formula; space group; system; theory; result
rhombohedral potassium hexafluoroiridate(V) (KIrF₆); No. 166; (112̄0) surface, t_film = 7.6 Å; HISS; electron affinity 6.63 eV
orthorhombic La₂IrIn₈; No. 65; substitutional Hf on the La site (Hf_La), 1 out of 6; optB88-vdW; DOS near E_F (about ±0.4 eV) 0.407 states/eV per atom